When TiNb4In [Cmmm] is calculated with linear response in r²SCAN, the electron-phonon coupling constant λ (r2SCAN) is 0.74.
We ran linear response in r²SCAN on Sc2TcBe [Fm-3m, #225] and found that its electron-phonon coupling constant λ (r2SCAN) is 0.62.